Simulation summary

Calculations on HgZn2Cd2STe4 (C2) with r2SCAN meta-GGA yield an energy of mixing from HgZn4STe4 and HgCd4STe4 in the I-4 structure of 2.240 meV/atom.